Calculated properties

r2SCAN+rVV10 predicts that a shorted capacitor of polar (Pca21) Hf0.5Zr0.5O2 (001) on Ti-ended TiN(111) and under Al(111) (8 cation planes thick, ordered alloy, rock-salt TiN and fcc Al strained to fit the film, abrupt single-domain model, polarization counted from cubic fluorite, polarized away from the top interface, planes counted from the interface that the polarization points away from) (remark: not checked against measurements; the top electrode is strained by up to 6.9%; an electrode reconstructed; the film became distorted at an interface) has a mean cation Bader charge in cation plane 1 of 2.57 e, a mean cation Bader charge in cation plane 2 of 2.67 e, a mean cation Bader charge in cation plane 3 of 2.67 e, a mean cation Bader charge in cation plane 4 of 2.67 e, a mean cation Bader charge in cation plane 5 of 2.67 e and a mean cation Bader charge in cation plane 6 of 2.64 e.
HSE gives the point defect Cr_B in boron nitride in F-43m (charge -1, spin 2, about Cs symmetry, nucleus: Cr with 4 N at 1.84 to 1.87 Å, part of the defect and with the most spin) a net spin on the atom (in its Voronoi cell) of 3.273 electrons, a net s spin on the atom (in its PAW sphere) of 0.027 electrons, a net p spin on the atom (in its PAW sphere) of 0.113 electrons and a net d spin on the atom (in its PAW sphere) of 3.145 electrons.
PBEsol on HSE06 geometries predicts that N on O's site next to a vacancy of Mg in MgO in Fm-3m (charge 0, spin 1/2, about Cs symmetry, nucleus: N with 1 O at 1.42 Å and 3 Mg at 2.10 to 2.21 Å, part of the defect and with the most spin) (remark: this charge is never the stable one) has an isotropic ¹⁴N hyperfine coupling a of 23.8 MHz, an axial ¹⁴N hyperfine coupling b (A∥ = a + 2b) of 31.4 MHz, a quadrupole coupling eQVzz/h of ¹⁴N of -7.60 MHz and a net spin on the atom (in its Voronoi cell) of 0.628 electrons.
r²SCAN predicts that an O atom (bonded to 4 Zn; 3.41 Å from the defect) at an O vacancy (charge 0; the missing O was bonded to 1 Ga and 2 Zn; nearest metals Zn at 1.3 Å, Ga at 1.6 Å, Ga at 2.8 Å, Zn at 2.9 Å and Zn at 3.4 Å) in amorphous 1:3:6 indium-gallium-zinc oxide (remark: not checked against measurements; a learned potential made the glass; with the core hole its sign may differ) has an initial-state O 1s binding-energy shift (relative to its element's mean in the defect-free film) of 0.07 eV and an initial-state O 1s binding-energy shift (relative to the same atom without the defect) of 0.01 eV.
harmonic transition-state theory on r2SCAN+rVV10//rev-vdW-DF2 predicts that the reaction AlH3(N(CH3)3)* → AlH3* + N(CH3)3* on Rh(111) precovered with 2.5 Me-amd per nm² (1.57 nm² cell, Me-amd: N,N'-dimethylacetamidinate) (remark: the same calculation in rev-vdW-DF2 missed its lab check on clean surfaces' barriers; no saddle, and the path may rise further; the slab's lower magnetic state isn't used; may be too fast, as any rise to the separated fragments isn't counted) has a log10 of the reaction probability per collision from the gas (300 °C, if the layer doesn't block it) of 0.0.
LAK on r2SCAN geometries gives a Zn atom (bonded to 4 O; 2.47 Å from the defect) at interstitial H (charge +1; as a hydroxyl; nearest metals Zn at 2.4 Å, Zn at 2.5 Å, Zn at 2.7 Å, In at 2.8 Å and Zn at 3.0 Å) in amorphous In-Zn oxide (In:Zn = 1:3) (remark: such values missed their lab check; a learned potential made the glass) a quadrupole coupling C_Q of ⁶⁷Zn of 18.7 MHz.
r²SCAN predicts that monoclinic (P21/c) Hf0.5Zr0.5O2 with Mg on 6.25% of the cation sites and compensating vacancies on 3.12% of the O sites (clamped to the polar phase's (001) plane at 0% biaxial strain, in its own lowest orientation, one quasi-random Hf15Zr15Mg2O62 cell) (remark: not checked against measurements) has an energy relative to the polar Pca21 film of -46.1 meV per formula unit.
harmonic transition-state theory on rev-vdW-DF2 predicts that the reaction SiH3N(CH3)2* → N(CH3)2* + SiH3* on Ni/Si-terminated NiSi(111) precovered with 1.9 acac per nm² (1.54 nm² cell, acac: acetylacetonate) (remark: this method missed its lab check on clean surfaces' barriers; an adsorbed state may be short-lived; no saddle, and the path may rise further; may be too fast, as any rise to the separated fragments isn't counted) has a log10 of the forward rate constant in s⁻¹ (200 °C) of 5.2, a log10 of the forward rate constant in s⁻¹ (300 °C) of 6.1 and a log10 of the forward rate constant in s⁻¹ (400 °C) of 6.8.
HSE gives the Nb_Hf–Mg_Hf complex in baddeleyite-type hafnium dioxide (charge -2, spin 1/2, about C1 symmetry, nucleus: Hf with 7 O at 2.06 to 2.27 Å, 3.28 Å from the atom with the most spin) (remark: hardly checked against measurements for such a metal; the isotropic part lacks core polarization) a principal ¹⁷⁷Hf hyperfine value (smallest in size) of 9.28 MHz, a principal ¹⁷⁷Hf hyperfine value (middle in size) of 9.66 MHz and a principal ¹⁷⁷Hf hyperfine value (largest in size) of 10.3 MHz.
RPBE ΔSCF on r2SCAN+rVV10 geometries predicts that a Br atom (bonded to 3 W of the surface; one of 2 alike) of reacted TiBr4 (split into Br2Ti (on W) and 2 × Br (on W)) on adsorbate-free W(110) (coverage 0.88 per nm²) (remark: not checked against measurements; other products may be lower) has a core-level Br 3d5/2 binding-energy shift (relative to Br bonded to Ti in gaseous TiBr4, after adding the adsorbate-free surface's work function) of -1.28 eV.
r2SCAN-D4/SMD//B3LYP-D4 gives Si–O bond cleavage in SiF3-OSiF3 (a cluster model of SiO2) by HF in aqueous solution (3 further explicit waters, etchant at 1 mol/L, associative path) (remark: this method missed its lab check) a Gibbs energy of the product complex relative to the separated reactants (25 °C) of -11.3 kJ/mol.
binary-encounter-Bethe (BEB) theory on G0W0 levels//ωB97X-D3(BJ) predicts that gaseous IrCl(OH) (name: chloro(hydroxo)iridium) (remark: not checked against measurements) has a total electron-impact ionization cross section at 10 eV of 0.0351 Å², a total electron-impact ionization cross section at 12 eV of 0.493 Å², a total electron-impact ionization cross section at 15 eV of 2.02 Å², a total electron-impact ionization cross section at 20 eV of 4.68 Å², a total electron-impact ionization cross section at 30 eV of 8.15 Å² and a total electron-impact ionization cross section at 50 eV of 10.9 Å².